DFT results

r2SCAN meta-GGA gives a vacant Si site at the Shockley partial with a 90° angle between line and Burgers vector in Si (Fd-3m, No. 227) (Burgers vector 1/6⟨112⟩, line along ⟨110⟩, glide plane (111), core structure: glide set, with the double-period reconstruction, one defect per 15.4 Å of line) a distance of the lowest-energy site from the dislocation core centre, charge state 0 of 0.8 angstrom and an excess Voronoi volume, in the undecorated dislocation core, of the lowest-energy site for defect charge 0 of 0.0 %.
RPBE//rev-vdW-DF2 predicts that the reaction SiH3F* → SiH3* + F* on Ru/Si-terminated CsCl-type RuSi(110) (remark: not checked against measurements) has an energy change of the surface reaction, each species adsorbed on its own of 0.56 eV.
ωB97M-V/SMD//B3LYP-D4 gives the second TS in the aqueous Si-Ge bond-breaking reaction between HF and the SiH2(OH)-Ge(SiH3)3 cluster model of SiGe (3 further explicit waters, etchant at 1 mol/L, associative path; at this point: Si-Ge breaks) (remark: the vibrations don't confirm a saddle) a Wiberg index of the scissile Si–Ge bond to the leaving group of 0.09, an IAO atomic charge at the Si centre of 1.42 e and a partial charge on the leaving germanium from intrinsic atomic orbital analysis of -0.61 e.
scalar-relativistic r2SCAN predicts that an isolated system of one neutral molybdenum atom and one neutral tungsten atom (pair potential normalized to the Coulomb repulsion of the bare nuclei, lowest electronic state obtained) (remark: not checked against measurements; lacks spin-orbit coupling, which matters here) has a V(r)/[Z₁Z₂e²/(4πε₀r)] at a separation of 1.8 Å of -8.23e-05 and a V(r)/[Z₁Z₂e²/(4πε₀r)] at a separation of 2 Å of -0.000142.
DFT (PBEsol) predicts that the Σ27 (552)[1-10] symmetric tilt grain boundary in bcc Nb (remark: not checked against measurements) has a work of separation of 3.82 J m-2.
r2SCAN on r2SCAN+rVV10 geometries gives one Ar atom in porous organosilica glass (SiCOH) with Me/Si = 2/3 (simulation cell: Si27C18O45H54) (at one supercell's bottleneck, with a closest Ar–H contact of 2.98 Å and its centre 2.87 Å from the nearest atom of the empty host) (remark: not checked against measurements; the glass is a bond-switching model; the top is approximate, as no saddle converged) an activation energy for permeation, from the gas phase to the top of the easiest path through the glass of -0.02 eV and a diffusion activation energy ED (maximum along the most favourable pathway through the glass, measured from the most stable site) of 0.03 eV.
HSE06 hybrid DFT gives an adatom of Au on the Se face of free-standing Janus 2H-WSSe monolayer (remark: such sites, shapes and spins missed their lab check) a total magnetic moment (spin only) in charge state +1 of 0.0 μB, a distance from Au to the nearest Se atom, charge state q = +1 of 2.74 angstrom, an elevation of the gold atom above the sheet's outer plane of atoms with charge +1 of 1.99 angstrom, an atomic charge of Au by Bader partitioning, total charge +1 of 0.25 e, a total magnetic moment (spin only) in charge state 0 of 1 μB and a distance from Au to the nearest Se atom, charge state q = 0 of 2.62 angstrom.
ωB97M-V//ωB97X-D3(BJ) gives the gas-phase ligand exchange IrCp(CO)2 + Al(CH3)3 → Ir(CH3)(CO)2 + Al(CH3)2Cp an Eckart tunnelling correction κ for the highest-energy TS at 100 °C of 1, an Eckart tunnelling correction κ for the highest-energy TS at 200 °C of 1, an Eckart tunnelling correction κ for the highest-energy TS at 300 °C of 1 and an Eckart tunnelling correction κ for the highest-energy TS at 400 °C of 1.